{"compound": "PbTe", "space_group": "P63/mmc", "system": "temperature: 600, bands: hse06, doping: 20", "method": "Boltzmann transport at a constant relaxation time (r²SCAN's bands fitted to HSE06's, with spin-orbit coupling)", "S (n-type, 10²⁰ cm⁻³, 600 K, constant τ) [μV K⁻¹]": -74, "electron conductivity effective mass m*_c (n = 10²⁰ cm⁻³, T = 600 K) [m₀]": 0.14, "complexity factor N_v*K* at an electron doping level of 10²⁰ cm⁻³ and T = 600 K": 2.9, "maximum n-type power factor at 600 K (τ = 10 fs) [μW/(cm K²)]": 11.2, "doping-optimised n-type power factor along the most favourable axis at 600 K for a 10 fs scattering time [μW/(cm K²)]": 19.4, "thermoelectric power factor (PF) anisotropy ratio, best/worst axis, with electron doping optimized for the best axis (T = 600 K)": 2.6}
{"compound": "UCdO₄", "space_group": "#166", "system": "temperature: 600, doping: 20", "method": "a constant relaxation time in r²SCAN with spin-orbit coupling", "S (n-type, 10²⁰ cm⁻³, 600 K, constant τ) [μV K⁻¹]": -463, "S (p-type, 10²⁰ cm⁻³, 600 K, constant τ) [μV K⁻¹]": 392}
{"compound": "Y₂SiCl₂", "space_group": "#186", "system": "temperature: 600, bands: hse06, doping: 20", "method": "Boltzmann transport at a constant relaxation time (r²SCAN's bands fitted to HSE06's, with spin-orbit coupling)", "S (n-type, 10²⁰ cm⁻³, 600 K, constant τ) [μV K⁻¹]": -239, "electron conductivity effective mass m*_c (n = 10²⁰ cm⁻³, T = 600 K) [m₀]": 0.37, "complexity factor N_v*K* at an electron doping level of 10²⁰ cm⁻³ and T = 600 K": 7.9, "maximum n-type power factor at 600 K (τ = 10 fs) [μW/(cm K²)]": 51.3, "doping-optimised n-type power factor along the most favourable axis at 600 K for a 10 fs scattering time [μW/(cm K²)]": 76.8, "thermoelectric power factor (PF) anisotropy ratio, best/worst axis, with electron doping optimized for the best axis (T = 600 K)": 160.9}
{"compound": "Sc₂CCl₂", "space_group": "#166", "system": "temperature: 600, doping: 20", "method": "a constant relaxation time in r²SCAN with spin-orbit coupling", "S (n-type, 10²⁰ cm⁻³, 600 K, constant τ) [μV K⁻¹]": -294, "S (p-type, 10²⁰ cm⁻³, 600 K, constant τ) [μV K⁻¹]": 340}
{"compound": "LuNd₃N₄", "space_group": "#123", "system": "temperature: 600, doping: 20", "method": "a constant relaxation time in r²SCAN with spin-orbit coupling", "S (n-type, 10²⁰ cm⁻³, 600 K, constant τ) [μV K⁻¹]": -118, "S (p-type, 10²⁰ cm⁻³, 600 K, constant τ) [μV K⁻¹]": 207}
{"compound": "GaGeTe", "space_group": "#166", "system": "temperature: 600, doping: 20", "method": "a constant relaxation time in r²SCAN with spin-orbit coupling", "S (n-type, 10²⁰ cm⁻³, 600 K, constant τ) [μV K⁻¹]": -185, "S (p-type, 10²⁰ cm⁻³, 600 K, constant τ) [μV K⁻¹]": 95}
{"compound": "KNa2Ag3Sb2", "space_group": "R-3m", "system": "temperature: 600, bands: hse06, doping: 20", "method": "Boltzmann transport at a constant relaxation time (r²SCAN's bands fitted to HSE06's, with spin-orbit coupling)", "S (n-type, 10²⁰ cm⁻³, 600 K, constant τ) [μV K⁻¹]": -183, "electron conductivity effective mass m*_c (n = 10²⁰ cm⁻³, T = 600 K) [m₀]": 0.30, "complexity factor N_v*K* at an electron doping level of 10²⁰ cm⁻³ and T = 600 K": 5.1, "maximum n-type power factor at 600 K (τ = 10 fs) [μW/(cm K²)]": 37.5, "doping-optimised n-type power factor along the most favourable axis at 600 K for a 10 fs scattering time [μW/(cm K²)]": 50.4, "thermoelectric power factor (PF) anisotropy ratio, best/worst axis, with electron doping optimized for the best axis (T = 600 K)": 4.3}
{"compound": "CsH", "space_group": "#63", "system": "temperature: 600, bands: hse06, doping: 20", "method": "Boltzmann transport at a constant relaxation time (r²SCAN's bands fitted to HSE06's, with spin-orbit coupling)", "S (n-type, 10²⁰ cm⁻³, 600 K, constant τ) [μV K⁻¹]": -207, "electron conductivity effective mass m*_c (n = 10²⁰ cm⁻³, T = 600 K) [m₀]": 0.46, "complexity factor N_v*K* at an electron doping level of 10²⁰ cm⁻³ and T = 600 K": 3.7, "maximum n-type power factor at 600 K (τ = 10 fs) [μW/(cm K²)]": 29.9, "doping-optimised n-type power factor along the most favourable axis at 600 K for a 10 fs scattering time [μW/(cm K²)]": 33.4, "thermoelectric power factor (PF) anisotropy ratio, best/worst axis, with electron doping optimized for the best axis (T = 600 K)": 1.3}